Simulation summary

Task: estimate the rev-vdW-DF2 result for the reaction Ir(CH2CHCH2)(CO)3* → Ir(CH2CCH2)(CO)3* + H* on Ir(111) precovered with 3.1 CH2CHCH2 per nm² (1.61 nm² cell) (remark: this method missed its lab check on clean surfaces' barriers; the barrier may be far too high, as the path may not begin at the reactant's lowest pose).
Answer: energy of the activated complex relative to the reactant in the gas phase -2.60 eV and ΔETS relative to the clean surface (gas-phase reference for both) 0.87 eV

Q: What does HISS give for interstitial H near the interface of Si3N4 on the polar faces of Al0.25Ga0.75N (2.0 Å into the Al0.25Ga0.75N from interface 2, the N face, (000-1), of Al0.25Ga0.75N against Si3N4, bonded to 1 N at charge +1, bonded to 3 Al at charge -1) (remark: one site in one model; the same calculation in HSE06 missed its lab check)?
A: The U_eff (q = 0) is -2.96 eV.

Task: estimate the DLPNO-CCSD(T)/CBS//B3LYP-D4 plus ωB97M-V/SMD solvation result for the reaction HF + Cd(OH)(SeH)(H2O)2 → CdF(OH)(H2O)2 + SeH2 in aqueous solution (non-ionized species at 1 mol·L⁻¹ in pure water, solvent not modeled explicitly) (remark: checked against only a few measurements; the continuum hydrates HF too weakly).
Answer: reaction free energy at 25 °C 45.9 kJ/mol

Task: estimate the r2SCAN on r2SCAN+rVV10 geometries result for an O atom (bonded to H and C, and to Hf of the surface; donating an H bond to O) of intact adsorbed CF3COOH on pristine (-111) facet of m-HfO2 (coverage 0.76 × 10¹⁴ cm⁻²) (remark: at best metastable, as a reacted form is lower; a bond of the surface opens).
Answer: Bader effective charge of oxygen in the ground state -1.22 e, net Bader charge of the core-ionized oxygen atom, core-hole charge included -0.95 e and core-hole-induced increase in the adsorbate's Bader electron count (overestimates CT) 0.30

Task: estimate the DFT (r2SCAN) result for B1-phase Al0.67Sc0.33N with Mg occupying 4.17% and Hf occupying 4.17% of cation sites (zero pressure, one Al28Sc16Hf2Mg2N48 SQS) (remark: the same calculation in HSE06 missed its lab check).
Answer: computed band-gap energy (counting any defect levels) 1.62 eV

Q: What does r2SCAN on r2SCAN+rVV10 geometries give for the adsorbed product of the step N-Ti(C5H5)(NMe2)2* + NH3 → N-Ti(C5H5)(NH2)(NMe2)* + HNMe2 (earlier: TiCp(NMe2)3 binds at N-H and loses NMe2 as HNMe2) on TiN(111) with a complete NH monolayer at the would-be N positions (coverage 1.08 × 10¹⁴ cm⁻²) (remark: an idealized termination; the product may have lower forms)?
A: The work function with the adsorbate present is 2.77 eV.

Q: What does r2SCAN on r2SCAN+rVV10 geometries give for an m-Hf0.5Zr0.5O2 (-111) slab in vacuum (P21/c, 6 cation layers) (Hf and Zr in alternating planes, unpassivated surfaces, 2 Dy replacing Hf and 1 O vacancy per 44-Å² cell, dopants centrally placed) (remark: not checked against measurements)?
A: The energy of solution per Dy ion, bixbyite Dy2O3 taken up, monoclinic HfO2 given off is 0.709 eV per Dy and the absolute value of the change in the vacuum potential jump on dopant incorporation is 0.16 eV.

Task: estimate the r2SCAN-D4//ωB97X-D3(BJ) result for the formation of RhH(Me-amd)I(CO)2 from Rh(Me-amd)(CO)2 and HI by gas-phase oxidative addition (Me-amd: N,N'-dimethylacetamidinate) (remark: the same calculation in ωB97M-V missed its lab check on activation energies).
Answer: enthalpy barrier at 298 K with respect to the free reactants on the singlet potential energy surface -12.7 kJ/mol

Q: What does hybrid DFT (HSE06) give for the complex formed by a Si vacancy defect and a Sn-on-Ge substitution in zincblende Si0.5Ge0.5 (F-43m) (an ordered alloy, charge -1, spin 1/2, about Cs symmetry, nucleus: Si with 4 Ge at 2.39 to 2.41 Å, 2.41 Å from the atom with the most spin, mean of 2 alike) (remark: sensitive to the k-mesh; the isotropic part lacks core polarization)?
A: The ²⁹Si HFC Axx (principal value of smallest magnitude) is -2.39 MHz, the ²⁹Si hyperfine parameter A2 (principal values ordered by magnitude) is -3.32 MHz and the ²⁹Si principal hyperfine coupling constant of largest magnitude is -16.5 MHz.

Q: What does rev-vdW-DF2 give for CHCHCCHCHCHC adsorbed on Ni/Si-terminated NiSi(010) (axes b < a < c) (remark: this method missed its lab check; the surface itself rearranges)?
A: The E_f (vs. CH4(g), H2(g)) is 6.48 eV.

Task: estimate the DFT (r2SCAN) result for the complex formed by Mg at a substitutional site and Al at a substitutional site in cubic diamond (C) (ground-state configuration in each charge state).
Answer: lowest diagonal component of the elastic dipole tensor in its principal axes, for charge state +1 and a Fermi level at the valence band edge (positive if it swells the crystal) 33.3 eV, intermediate principal component of the defect elastic dipole in charge state +1, Fermi energy at the valence-band maximum, positive for a defect that expands the host 55.5 eV and largest eigenvalue of the defect force-dipole tensor at charge +1, with the Fermi level at the valence band edge (positive when the defect expands the lattice) 55.5 eV

Task: estimate the RPBE on rescaled r2SCAN geometries result for an unsupported (111) film with a thickness of 0.42 nm, made of OsSi (Pm-3m) (5 atomic layers, symmetric Si termination) (remark: not checked against measurements).
Answer: energy per atom relative to the bulk crystal at 0 K (excess atoms referenced to diamond-structure Si) 0.488 eV atom⁻¹ and surface energy per nominal area at 0 K (excess atoms referenced to diamond-cubic Si) 1.28 J m⁻²

Task: estimate the r2SCAN+rVV10 with PBEsol's Born charges and ε∞ result for KTaO3 (perovskite, 8 f.u. cell, 6 Nb in place of Ta) (single SQS realization, stress-free, space group Cm, pseudocubic a ≤ b ≤ c, single-domain, 0 K, fixed-strain (clamped) response) (remark: this method missed its lab check; functionals disagree over twofold along one direction; the cell is polar, so this may be a frozen ferroelectric's response; one mode may be slightly unstable; the soft mode is very sensitive to the pseudopotentials).
Answer: mean static relative permittivity 67.0, εa(0) 72.4, static relative permittivity along the b axis 72.4 and static relative permittivity along the c axis 56.1

Q: What does hybrid DFT (HSE06) give for Hg on In's site in bixbyite In2O3 (Ia-3) (charge 0, spin 1/2, on the In site with 6 O at a mean 2.19 Å, about C2 symmetry, nucleus: In with 6 O at 2.11 to 2.22 Å, 4.17 Å from the atom with the most spin, mean of 2 alike) (remark: the isotropic part lacks core polarization)?
A: The ¹¹⁵In isotropic hyperfine constant is -23.9 MHz and the anisotropic ¹¹⁵In hyperfine interaction constant b (A∥ = a + 2b) is -0.50 MHz.

Task: estimate the hybrid DFT (HSE06) result for 1T-PtS2 (monolayer, free-standing), defect: Pd adatom (remark: a charge is only barely stable; such values missed their lab check).
Answer: acceptor level (1-/0) above Ev 2.64 eV, acceptor level (1-/0) below Ec 0.05 eV and absolute (0/-1) transition level (vacuum level = 0) -4.37 eV

Q: What does TASK give for interstitial Ga near the interface of amorphous Al2O3 on amorphous InGaZn4O7 (0.2 Å into the amorphous Al2O3 from interface 1, bonded to 4 O at charge +3, bonded to 3 O + 2 Zn at charge +1) (remark: one site in one model; one charge is only metastable; includes a wider rearrangement of the stack; the defect moves or rebonds away from this site; not converged with the cell's size; its depth differs with its charge; the same calculation in HSE06 missed its lab check)?
A: The (+3/+2) charge transition level above the VBM of amorphous InGaZn4O7 is 2.53 eV.

Q: What does HSE06-D3(BJ) on r2SCAN+rVV10 geometries give for an antiparallel bilayer of H-WTe2 on PtS2 midway between AbC AcA and AbC BaB stacking (sites lettered from the bottom, anions in capitals, strained to a common lattice) (remark: not checked against measurements)?
A: The potential step (top vacuum minus bottom vacuum) is 190.5 mV.

Q: What does LAK on r2SCAN geometries give for an O atom (of a hydroxyl; neighbours In at 2.15 Å (which has 5 O), In at 2.23 Å (5 O), In at 2.44 Å (6 O); H at 0.983 Å; 0.98 Å from the defect) at interstitial H (charge +1; as a hydroxyl; nearest metals In at 2.6 Å, In at 2.8 Å, In at 2.9 Å, In at 2.9 Å and In at 3.1 Å) in amorphous In-Zn oxide (In:Zn = 5:1) (remark: such values missed their lab check; a learned potential made the glass)?
A: The oxygen-17 quadrupolar coupling C_Q is -6.22 MHz and the quadrupolar asymmetry is 0.41.

Q: What does hybrid DFT (HSE06) give for interstitial F near the a-HfO2/a-InGa3Zn2O8 interface (depth of 5.4 Å in amorphous InGa3Zn2O8 from interface 1, 1 Ga neighbor(s) in charge state +1, 2 Zn neighbor(s) in charge state -1) (remark: one site in one model; includes a wider rearrangement of the stack; involves a charge at which the stack's own anions bond to each other; the defect moves or rebonds away from this site; this method missed its lab check)?
A: The U_eff (q = 0) is -1.85 eV.

Q: What does TASK on r2SCAN geometries give for nitrogen-doped SiGe (F-43m) with a dopant concentration of 2.2×10²⁰ atoms/cm³ (0.926% of the germanium replaced) (ordered alloy at its undoped r2SCAN lattice constants, regularly spaced neutral dopants with local 3m symmetry, without spin-orbit effects) (remark: not checked against measurements)?
A: The L-valley energy relative to the conduction band minimum in the undoped host is 0.541 eV.

Q: What does PBEsol on HSE06 geometries give for the complex formed by interstitial N and a Zr-on-Al substitution in 2H-AlN (charge -1, spin 1/2, about C1 symmetry, nucleus: Al with 4 N at 1.76 to 1.91 Å, 3.36 Å from the atom with the most spin) (remark: this charge is never the stable one)?
A: The ²⁷Al CQ is -8.22 MHz and the spin density integrated over the atom's Voronoi cell is 0.002 electrons.

Task: estimate the DFT (r2SCAN) result for a Zn atom (bonded to 4 O; 2.83 Å from the defect) at interstitial H (charge -1; as a hydroxyl; nearest metals Ga at 2.4 Å, Zn at 2.6 Å, Zn at 2.7 Å, Zn at 2.8 Å and Zn at 2.8 Å) in amorphous gallium zinc oxide with an atomic Ga:Zn ratio of 1:5 (remark: such values missed their lab check; a learned potential made the glass; metals trap two of the electrons, and in HSE06 such forms are almost never as stable as charge +1; includes a lasting rearrangement of the glass).
Answer: ⁶⁷Zn quadrupole coupling C_Q (eQV_zz/h) 25.7 MHz and quadrupolar asymmetry 0.40

Task: estimate the B2GP-PLYP-D3(BJ)//ωB97X-D3(BJ) result for the gas-phase ion-pair formation e⁻ + Y(NHMe)3 → Y(NHMe)2⁺ + NHMe⁻ + e⁻ (remark: not checked against measurements).
Answer: reaction threshold energy from thermochemistry at 0 K 8.72 eV

Task: estimate the r2SCAN+rVV10 result for an O vacancy near the interface between amorphous SiO2 and monolayer MoS2, SiO2 on top (within a-SiO2, 7.5 Å beyond interface 1, first shell of 2 Si) (remark: one site in one model; a metastable level in HSE06; includes a wider rearrangement of the stack; not converged with the cell's size; the same calculation in HSE06 missed its lab check).
Answer: E(+2/+1) − Ev, 1L-MoS2 1.06 eV

Q: What does LAK on r2SCAN geometries give for an O atom (bonded to 1 Ga and 2 Zn; 2.84 Å from the defect) at interstitial H (charge -1; as H on metal; nearest metals Zn at 1.6 Å, Zn at 1.7 Å, Zn at 2.8 Å, Ga at 3.0 Å and Zn at 3.1 Å) in amorphous Ga-Zn oxide (Ga:Zn = 2:1) (remark: such values missed their lab check; a learned potential made the glass; usually not the lowest form at this charge)?
A: The oxygen-17 quadrupolar coupling C_Q is 3.93 MHz.

Task: estimate the LAK with a full core hole on r2SCAN geometries result for an O atom (neighbours Ga at 1.86 Å (which has 4 O), In at 2.19 Å (5 O), In at 2.33 Å (5 O), In at 2.36 Å (5 O)) in amorphous InGaZnO4 of low density (5.24 g/cm³) (defect-free, quenched sample 5, 1 eV broadening, energy scale calibrated to ZnO's measured peak) (remark: such values missed their lab check; a learned potential made the glass).
Answer: onset energy of the oxygen K-edge NEXAFS spectrum at the 0.25 Mb level 531.62 eV, normalized first moment of the O K-edge XAS spectrum over 528–548 eV 538.45 eV, 1st peak energy in O K-XANES (of 3 peaks) 533.3 eV, photon energy of O K-edge absorption peak 2 of 3 537.2 eV and O K-edge XAS peak energy E_peak (3rd of 3) 539.2 eV

Q: What does PBEsol on r2SCAN geometries give for vacancy-assisted Ta migration in Ni3Si (Pm-3m) (Ni-site substitutional–vacancy pair, vacancy also on the Ni site) (remark: the same calculation in r2SCAN missed its lab check; an upper bound)?
A: The activation energy for diffusion with a frozen-in vacancy concentration is 0.75 eV.

Task: estimate the DFT (r2SCAN) result for Mg on Ga's site next to interstitial Be in wurtzite GaN (P63mc) (charge +1, atom: Be with 3 N at 1.66 to 1.71 Å, 1 Mg at 2.26 Å and 4 Ga at 2.26 to 2.60 Å, part of the defect).
Answer: ground-state partial charge on beryllium from Bader analysis 1.67 e

Task: estimate the r2SCAN+rVV10 result for the reaction Be (adatom) + Ga (top layer) → Be (top layer) + Ga (adatom) (incorporation of an adatom) on pristine GaP(110) (slab area 1.25 nm² per cell).
Answer: change in the cell's outward dipole (with Be in the top layer, and the Ga atom that it displaced as an adatom nearby, from the slab with Be as an adatom) 0.11 e Å

Task: estimate the HISS result for a Si dangling bond (backed by three Si, a centre of the Pb family) near the interface of SiO2 on Si0.75Ge0.25(110) pseudomorphic to Si (0.9 Å into the Si0.75Ge0.25 from interface 1, total charge 0, reaction: Si• + NH3 → Si-NH2 + H) (remark: one path at one site in one model; the bonds that change differ from those named; the released atom ends up bonded, not free; the products have a lower arrangement; not checked against measurements).
Answer: Ea,rev 0.31 eV

Task: estimate the hybrid DFT (HSE06) result for a Co-on-Al substitution in α-Al2O3 (R-3c) (charge +1, spin 1/2, about C3 symmetry, nucleus: Co with 6 O at 1.86 to 1.90 Å, part of the defect and with the most spin) (remark: transition-metal guests' couplings missed their lab check; the orbital term is left out, and may be large).
Answer: principal component of A(⁵⁹Co) with the smallest absolute value 182 MHz, principal component of A(⁵⁹Co) with intermediate magnitude -249 MHz, cobalt-59 hyperfine interaction tensor eigenvalue of greatest magnitude -249 MHz and ⁵⁹Co isotropic HFC constant (core-electron contribution) -283 MHz

Q: What does harmonic transition-state theory on optB88-vdW//rev-vdW-DF2 give for the reaction Hf(CH3NCH2)(N(CH3)2)3* → Hf(N(CH3)2)3* + CH3NCH2* on Si-terminated HfSi(210) (axes b < c < a) (remark: the same calculation in rev-vdW-DF2 missed its lab check on barriers)?
A: The 200 °C forward rate constant, log10(k/s⁻¹) is 5.6, the 300 °C forward rate constant, log10(k/s⁻¹) is 7.0, the 400 °C forward rate constant, log10(k/s⁻¹) is 8.0 and the log10 of the backward rate constant in site⁻¹ s⁻¹ at 300 °C and unit coverages is 5.6.